Calculated properties

With DFT-HSE06, we obtain for Ca1 O6 Sn1 Y2 [R3, No. 146] (+3% biaxial strain in the (10-10) plane) a lowest optical phonon at the zone centre (negative if imaginary) of 138.6 cm⁻¹.

With HSEsol, we obtain for Fe1 Ge1 Zr2 [P2₁/m, No. 11] (remark: doubtful: it relaxed to a cell whose proportions differ from the given one's by over 8%) a volume of 17.2 Å³ per atom.

Calculations on Bi5 Se12 Ti2 [C2/m, No. 12] with DFT-r2SCAN yield a density of states within about 0.4 eV of the Fermi level of 0.376 states/eV per atom.

With DFT-PBEsol, we obtain for Cl4 Cs2 F2 Se1 [I4/mmm, No. 139] (+0.75% uniaxial strain along [110]) a volume of 28.3 Å³ per atom.

Calculations on In2 Pb1 Sn1 [I4̄m2, No. 119] (+2% uniaxial strain along [010], other dimensions held) with DFT (LDA) yield a density of states within about 0.2 eV of the Fermi level of 0.515 states/eV per atom, an energy relative to the unstrained cell of 1.974 meV/atom and a uniaxial stress, positive in tension of 1.116 GPa.

With rSCAN, we obtain for Ag1 Pt1 Sb1 [F4̄3m, No. 216] a density of states within about 0.2 eV of the Fermi level of 0.455 states/eV per atom and a mean Fermi velocity of 8.979 10⁵ m/s.

Calculations on kesterite Cu₂ZnSnS₄ (+1.2% biaxial strain in the (001) plane) with DFT-r2SCAN yield a lowest optical phonon at the zone centre (negative if imaginary) of 76.39 cm⁻¹.

With optB88-vdW, we obtain for Pb3 Se2 Sn2 Te3 [R3m, No. 160] (-2.4% uniaxial strain along [1-100], other dimensions held) (remark: doubtful: the gap is so narrow that the bands may be crossed or inverted) a calculated band gap of 0.09 eV.

Calculations on Ba4 Ca1 Te5 [I4/mmm, No. 139] with HLE16 (remark: doubtful) yield a mean electron mass of 0.61 electron masses.

With revTPSS, we obtain for InAl2NAs2 [Cm] (remark: doubtful: it includes the strain energy of another functional's geometry) an energy of formation of -0.37 eV per atom.

Calculations on Ag3 Ca1 Zn2 [Cmmm, No. 65] with DFT (LDA) yield a density of states within about 0.2 eV of the Fermi level of 0.433 states/eV per atom.

With r2SCAN+rVV10, we obtain for Hg1 S4 Te1 Zn4 [R3m, No. 160] a calculated smallest direct gap of 0.326 eV.

With PET-OMAD-S (machine-learned potential), we obtain for NaRh3B [P6/mmm] an energy of formation of -0.06 eV per atom.

Calculations on Bi2 Ca1 Li2 Sr1 [P3̄m1, No. 164] with TASK yield a calculated smallest direct gap of 2.002 eV.

With DFT-r2SCAN, we obtain for Ge3 Pb1 Ti8 [Imm2, No. 44] a volume of 16.4 Å³ per atom.

Calculations on Cs1 Rb1 Te1 [P4/nmm, No. 129] (-3% biaxial strain in the (001) plane) with DFT-r2SCAN yield a lowest optical phonon at the zone centre (negative if imaginary) of 40.64 cm⁻¹, a mean electronic relative permittivity of 3.299, a long-wavelength refractive index (mean over directions) of 1.816 and a birefringence (extraordinary less ordinary index) of 0.016.

With MACE-MPA-0 (machine-learned potential), we obtain for Al1 O6 Sr2 Ti1 [Fm3̄m, No. 225] a volume of 11.8 Å³ per atom.

Calculations on Ca1 K2 S4 Zr1 [P2/m, No. 10] with BEEF-vdW yield a lowest optical phonon at the zone centre (negative if imaginary) of 36.28 cm⁻¹.

Calculations on Ta4TiVN6 [P-6] with DFT-HSE06 yield a volume of 10.7 Å³ per atom.

With DFT-r2SCAN, we obtain for Au2 Bi1 Cu1 Se4 [I4̄2m, No. 121] a density of 7.803 g/cm³, a mean distance to the nearest neighbour of 2.481 Å, a lattice constant a of 5.964 Å, a lattice constant c of 11.75 Å, a mean distance from Cu to its 4 nearest neighbours of 2.383 Å and a mean distance from Au to its 4 nearest neighbours of 2.570 Å.

With HISS, we obtain for Al1 B2 [P6/mmm, No. 191] (+0.5% uniaxial strain along [0001]) a lowest optical phonon at the zone centre (negative if imaginary) of 309.2 cm⁻¹.

Calculations on H-LaBO₃ [P2₁/m, No. 11] with DFT-HSE06 yield a calculated smallest direct gap of 6.683 eV.

With MACE-MPA-0 (machine-learned potential), we obtain for Be3 Se1 Te3 Zn1 [Pm, No. 6] (remark: without LO-TO splitting) a top optical phonon of 531 cm⁻¹.

With DFT-HSE06, we obtain for As2 Be1 Mg1 P2 Sn2 [P1, No. 1] (+1% biaxial strain in the (001) plane) a lattice constant a of 5.755 Å, a lattice constant b of 5.761 Å, a lattice constant c of 6.989 Å, a density of 4.233 g/cm³, a mean distance to the nearest neighbour of 2.357 Å and a shortest distance from Be to its first shell of neighbours of 2.208 Å.